DFT results

Task: estimate the rev-vdW-DF2 result for a freestanding sheet of brucite MgH2O2 (2 layers).
Answer: CBM depth below vacuum 1.5 eV

Task: estimate the BLYP result for the (100) surface of CoNiAl2 in Pmma (4.0 Å film) (remark: doubtful: it includes the strain energy of another functional's geometry).
Answer: surface energy 1.3 J/m^2

Q: What does DFT-LDA give for the rhombohedral AgCrTe2 (11-20) surface in #160 (4.1 Å film)?
A: The work function is 5.0 eV.

Task: estimate the GGA-PBE result for a neutral Cd monovacancy in rhombohedral CdMnS2 in #160 (28-atom cell, from the pure elements) (remark: doubtful: it includes the strain energy of another functional's geometry).
Answer: defect formation enthalpy ΔH_f 1.9 eV

Task: estimate the GGA-PBE result for the (11-20) surface of MgHgO2 in P3m1 (6.7 Å film).
Answer: CBM depth below vacuum 4.1 eV

Task: estimate the r²SCAN result for hexagonal Y4AsPSe3 in #187 (remark: doubtful: the cell and its end members may not have kept one structure).
Answer: energy of mixing ΔE_mix (reference states: Y4As2Se3 and Y4P2Se3, both in space group P-6m2) -8.492 meV per atom

Q: What does r²SCAN give for a S dopant on a Br site (next to 1 Cr and 2 Cu) in monoclinic CuCrBr4 in #10 (1 in 16)?
A: The electronic DOS in a window of about ±0.4 eV centered on the Fermi energy is 0.438 states/eV per atom, the DOS spin polarization near E_F is 86.63 %, the total spin magnetic moment of the cell is 11 μB and the maximum atom-resolved spin moment is 3.025 μB.

Q: What does GGA-PBEsol give for trigonal Hf3ZrSe8 in #164?
A: The calculated band-gap energy is 0.2 eV.

Q: What does GGA-PBEsol give for Bi substituting for Sr (14-fold site) in anti-Ruddlesden-Popper Sr4Sb2O in I4/mmm (5% Bi)?
A: The lattice constant a is 4.923 Å, the c is 17.16 Å, the average of the 2 shortest interatomic distances from the doping site is 2.453 Å and the volume change per atom is -0.352 %.

Q: What does SevenNet-l3i5 (machine-learned potential) give for rhombohedral IrCoSi4 in #166?
A: The mean atomic volume is 14 A^3/atom.

Task: estimate the r²SCAN+D3(BJ) result for monoclinic Cu2InAlO4 in #10.
Answer: calculated maximum gap around the Fermi energy 1.577 eV and calculated ε(lowest unoccupied) − ε(highest occupied) 1.577 eV

Task: estimate the HSE06@PBE result for Al4As3PO16 in I-4.
Answer: calculated band-gap energy 6.2 eV